r2SCAN run on orthorhombic ruthenium diboride, vanadium substitutional on Ru, on 1 of 8 sublattice sites finished: lattice constant a = 2.878 Å, lattice constant b = 4.597 Å, unit-cell edge length c = 4.029 Å, ⟨dNN⟩ (dopant site, 8-fold coordination) = 2.174 Å, lattice volume change on a per-atom basis = -0.861 %
r2SCAN run on tetragonal MgYPd₅P₂ (space group No. 123) finished: lattice constant a = 4.087 Å, unit-cell edge length c = 8.515 Å, volumetric mass density = 8.258 g/cc, average nearest-neighbor distance ⟨dNN⟩ = 2.515 Å, P–neighbour distance averaged over the 5 closest atoms = 2.340 Å
HSE06 run on monoclinic Sr₂P₂O₇ (strontium pyrophosphate) (space group No. 12) finished: lattice constant a = 7.165 Å, lattice constant b = 9.626 Å, unit-cell edge length c = 4.792 Å, volumetric mass density = 3.561 g/cc, average nearest-neighbor distance ⟨dNN⟩ = 1.701 Å, cell angle beta (conventional cell) = 99.78 °; vs measured: Sr2P2O7 (α, Pna21): density = 3.65 g/cm³ (X-ray)
r2SCAN run on tetragonal Ru₄RhAl₅ (space group No. 123), Co substitutional on Ru (Co_Ru) (site 1 of 2), on 1 of 16 sublattice sites finished: lattice constant a = 2.973 Å, unit-cell edge length c = 14.88 Å, ⟨dNN⟩ (dopant site, 8-fold coordination) = 2.540 Å, lattice volume change on a per-atom basis = -0.652 %
PBEsol run on tetragonal CoPt₅Ni₄ (space group No. 123) finished: lattice constant a = 2.675 Å, unit-cell edge length c = 17.99 Å
PBEsol run on In3S4 (space group I41/amd), Ru substituting for In (6-fold site), 1 in 12 finished: lattice constant a = 7.663 Å, unit-cell edge length c = 10.84 Å, ⟨dNN⟩ (dopant site, 6-fold coordination) = 2.348 Å, lattice volume change on a per-atom basis = -4.076 %
r²SCAN+D3(BJ) run on trigonal PtSSe (space group No. 156) finished: lattice constant a = 3.636 Å, unit-cell edge length c = 20.76 Å
r2SCAN run on orthorhombic Hf₃AlN (space group No. 63), In substitutional on Al (In_Al), on 1 of 6 sublattice sites finished: lattice constant a = 3.312 Å, lattice constant b = 11.40 Å, unit-cell edge length c = 8.896 Å, ⟨dNN⟩ (dopant site, 8-fold coordination) = 2.927 Å, lattice volume change on a per-atom basis = 1.040 %
PBEsol run on rhombohedral Mn₃Sn₂Se₂ (space group No. 166), As substitutional on Sn (As_Sn) (12-fold site), on 1 of 8 sublattice sites finished: lattice constant a = 5.405 Å, unit-cell edge length c = 13.92 Å, ⟨dNN⟩ (dopant site, 12-fold coordination) = 2.932 Å, lattice volume change on a per-atom basis = -0.617 %
r2SCAN run on wolframite-type nickel molybdate (space group No. 13), Li substitutional on Ni (Li_Ni), 12.5% Li doping (remark: not the ground state) finished: lattice constant a = 4.563 Å, lattice constant b = 5.655 Å, unit-cell edge length c = 4.851 Å, ⟨dNN⟩ (dopant site, 6-fold coordination) = 2.098 Å, lattice volume change on a per-atom basis = -0.529 %
r2SCAN run on Ta2MoPd (space group P4/mmm), W substituting for Ta, 1 in 16 finished: lattice constant a = 3.251 Å, unit-cell edge length c = 6.253 Å, ⟨dNN⟩ (dopant site, 14-fold coordination) = 2.941 Å, lattice volume change on a per-atom basis = -0.377 %
r2SCAN run on tetragonal HgGaAlTe₄ (space group No. 82), Si substitutional on Al (Si_Al), on 1 of 5 sublattice sites finished: lattice constant a = 6.265 Å, unit-cell edge length c = 11.79 Å, ⟨dNN⟩ (dopant site, 4-fold coordination) = 2.600 Å, lattice volume change on a per-atom basis = 0.510 %